Q: What does PBEsol on HSE06 geometries give for Cr_Zr in monoclinic zirconium oxide (space group P21/c) (charge +1, spin 1/2, about C1 symmetry, nucleus: Cr with 6 O at 1.62 to 2.28 Å, part of the defect and with the most spin) (remark: not checked against measurements)?
A: The quadrupole coupling eQVzz/h of ⁵³Cr is -28.2 MHz.